Calculated properties

Task: estimate the r2SCAN result for MgLuNO (space group P4/mmm, #123).
Answer: elastic stiffness c13 93.14 GPa, elastic stiffness c33 387.2 GPa, elastic stiffness c44 139.0 GPa, Poisson's ratio (Voigt–Reuss–Hill average) 0.191, isotropic aggregate V<sub>P</sub> 6.638 km/s and transverse acoustic velocity v<sub>T</sub> in polycrystalline form 4.102 km/s

Q: What does PBEsol give for Ba<sub>2</sub>Mg (space group I4/mmm, #139)?
A: The elastic stiffness c13 is 9.32 GPa, the elastic stiffness c33 is 14.60 GPa, the elastic stiffness c44 is 11.92 GPa, the ħω_p (directional average) is 3.089 eV, the basal-plane Drude plasma energy ħω_p is 3.344 eV and the product of resistivity and electron mean free path, averaged over directions is 19.49 10⁻¹⁶ Ω m².

Q: What does PBEsol give for Cd2Mg4S5Se (space group R3m)?
A: The elastic stiffness c13 is 40.56 GPa, the elastic stiffness c33 is 85.97 GPa, the elastic stiffness c44 is 15.30 GPa, the Poisson's ratio (Voigt–Reuss–Hill average) is 0.362, the isotropic aggregate V<sub>P</sub> is 4.946 km/s and the transverse acoustic velocity v<sub>T</sub> in polycrystalline form is 2.297 km/s.

Task: estimate the optPBE-vdW result for Li<sub>3</sub>PSe<sub>4</sub> (space group I-42m, #121).
Answer: elastic stiffness c13 25.05 GPa, elastic stiffness c33 32.69 GPa, elastic stiffness c44 17.01 GPa, Poisson's ratio (Voigt–Reuss–Hill average) 0.331, isotropic aggregate V<sub>P</sub> 3.627 km/s and transverse acoustic velocity v<sub>T</sub> in polycrystalline form 1.821 km/s

Task: estimate the PBEsol result for SrGaAlTe<sub>4</sub> (space group P4/nbm, #125).
Answer: elastic stiffness c13 15.49 GPa, elastic stiffness c33 70.41 GPa, elastic stiffness c44 17.47 GPa, Poisson's ratio (Voigt–Reuss–Hill average) 0.248, isotropic aggregate V<sub>P</sub> 3.100 km/s and transverse acoustic velocity v<sub>T</sub> in polycrystalline form 1.795 km/s

Q: What does PBEsol give for CaLaAsTe (space group R3m)?
A: The elastic stiffness c13 is 35.84 GPa, the elastic stiffness c33 is 77.59 GPa, the elastic stiffness c44 is 38.31 GPa, the Poisson's ratio (Voigt–Reuss–Hill average) is 0.251, the isotropic aggregate V<sub>P</sub> is 4.190 km/s and the transverse acoustic velocity v<sub>T</sub> in polycrystalline form is 2.416 km/s.

Task: estimate the PBEsol result for Fr<sub>2</sub>KH<sub>3</sub> (space group I4/mmm, #139).
Answer: elastic stiffness c13 2.44 GPa, elastic stiffness c33 27.94 GPa, elastic stiffness c44 6.60 GPa, Poisson's ratio (Voigt–Reuss–Hill average) 0.177, isotropic aggregate V<sub>P</sub> 2.146 km/s and transverse acoustic velocity v<sub>T</sub> in polycrystalline form 1.344 km/s

Q: What does PBEsol give for ScBSe<sub>3</sub> (space group R-3c, #167)?
A: The elastic stiffness c13 is 45.64 GPa, the elastic stiffness c33 is 69.37 GPa, the elastic stiffness c44 is 30.55 GPa, the Poisson's ratio (Voigt–Reuss–Hill average) is 0.308, the isotropic aggregate V<sub>P</sub> is 4.792 km/s and the transverse acoustic velocity v<sub>T</sub> in polycrystalline form is 2.525 km/s.

Task: estimate the PBEsol result for CePdSb (space group P6<sub>3</sub>/mmc, #194).
Answer: elastic stiffness c13 58.17 GPa, elastic stiffness c33 81.17 GPa, elastic stiffness c44 38.37 GPa, max. atomic spin moment m<sub>s</sub> 0.867 Bohr magnetons, Poisson's ratio (Voigt–Reuss–Hill average) 0.330 and isotropic aggregate V<sub>P</sub> 3.837 km/s
As measured, CePdSb (phase not stated) has an ordered moment of 0.9 μB (for Ce, low temperature).

Task: estimate the PBEsol result for FrGaO<sub>2</sub> (space group I-42d, #122).
Answer: elastic stiffness c13 60.45 GPa, elastic stiffness c33 81.15 GPa, elastic stiffness c44 40.59 GPa, Poisson's ratio (Voigt–Reuss–Hill average) 0.321, isotropic aggregate V<sub>P</sub> 3.903 km/s and transverse acoustic velocity v<sub>T</sub> in polycrystalline form 2.002 km/s

Q: What does PBEsol give for V<sub>2</sub>CuC (space group R-3m, #166)?
A: The elastic stiffness c13 is 121.1 GPa, the elastic stiffness c33 is 299.0 GPa, the elastic stiffness c44 is 83.26 GPa, the ħω_p (directional average) is 4.139 eV, the basal-plane Drude plasma energy ħω_p is 4.191 eV and the bare c-axis plasma frequency ω<sub>p</sub>,c is 4.031 eV.

Q: What does PBEsol give for MoRhPt (space group I4mm, #107)?
A: The elastic stiffness c13 is 210.7 GPa, the elastic stiffness c33 is 451.8 GPa, the elastic stiffness c44 is 158.8 GPa, the ħω_p (directional average) is 6.787 eV, the basal-plane Drude plasma energy ħω_p is 7.723 eV and the product of resistivity and electron mean free path, averaged over directions is 6.715 10⁻¹⁶ Ω m².

Q: What does PBEsol give for Fr<sub>2</sub>AgYBr<sub>2</sub>Cl<sub>4</sub> (space group I4/mmm, #139)?
A: The elastic stiffness c13 is 20.81 GPa, the elastic stiffness c33 is 47.32 GPa, the elastic stiffness c44 is 8.17 GPa, the Poisson's ratio (Voigt–Reuss–Hill average) is 0.347, the isotropic aggregate V<sub>P</sub> is 2.853 km/s and the transverse acoustic velocity v<sub>T</sub> in polycrystalline form is 1.379 km/s.

Task: estimate the vdW-DF2 result for Ba₂HFI₂ (space group P4̄m2, tetragonal).
Answer: elastic stiffness c13 21.30 GPa, elastic stiffness c33 24.97 GPa, elastic stiffness c44 17.45 GPa, Poisson's ratio (Voigt–Reuss–Hill average) 0.276, isotropic aggregate V<sub>P</sub> 3.031 km/s and transverse acoustic velocity v<sub>T</sub> in polycrystalline form 1.686 km/s

Task: estimate the PBEsol result for ordered MgS<sub>0.8</sub>Se<sub>0.2</sub> (space group I4/mmm, #139).
Answer: elastic stiffness c13 39.11 GPa, elastic stiffness c33 146.2 GPa, elastic stiffness c44 51.30 GPa, Poisson's ratio (Voigt–Reuss–Hill average) 0.217, isotropic aggregate V<sub>P</sub> 6.891 km/s and transverse acoustic velocity v<sub>T</sub> in polycrystalline form 4.143 km/s

Q: What does r²SCAN+rVV10 give for NiGa<sub>2</sub>O<sub>4</sub> (space group P-3m1, #164)?
A: The elastic stiffness c13 is 77.53 GPa, the elastic stiffness c33 is 103.9 GPa, the elastic stiffness c44 is 42.83 GPa, the max. atomic spin moment m<sub>s</sub> is 1.681 Bohr magnetons and the Poisson's ratio (Voigt–Reuss–Hill average) is 0.306.